Crystal	Space group	Functional	dE_g/dT near 300 K (fixed lattice, r2SCAN phonons) [meV/K]
calcite-type aluminum orthoborate	No. 167	DFT (r2SCAN)	-0.431